| compound | symmetry | system | theory | remark | result |
|---|---|---|---|---|---|
| Ag2CdPt | P-6m2, hexagonal | - | DFT-PBEsol | - | orientation-averaged ρλ product 9.905 10⁻¹⁶ Ω m²; ρ0λ within the basal plane 8.346 10⁻¹⁶ Ω m²; product of resistivity and electron mean free path along the c direction 15.82 10⁻¹⁶ Ω m²; νH 0.365; polycrystalline longitudinal sound velocity 3.839 km/s; polycrystalline shear wave velocity 1.770 km/s |
| ZnIr2Ge | Fm-3m, cubic | - | SOGGA | - | computed band gap 0.00 eV |
| RuPtW | P4/nmm, tetragonal | cell parameters taken from WPtCu | DFT-r2SCAN | - | phonon-limited basal-plane resistivity at room temperature 13.77 μΩ cm; ρc (phonon-limited, 300 K) 69.11 μΩ cm; electron-phonon coupling constant λ 0.450; mean free path of electrons at room temperature 5.385 nm |
| In2Ir2B | Immm, orthorhombic | - | MACE-MPA-0 (machine-learned potential) | without LO-TO splitting | highest Γ-point phonon frequency 522 1/cm |